- MgCu2HfTe4 (space group I-42m, no. 121), ε_biax = -2% in the (001) plane: r2SCAN (remark: doubtful) static dielectric constant 10.9
- Cs2TaSCl5 (space group I4mm, no. 107): r2SCAN static dielectric constant 5.9
- Zn6SeS5 (space group P31m, no. 157): r2SCAN static dielectric constant 8.6
- BGa3Al4N8 (space group P3m1): PBEsol static dielectric constant 12.8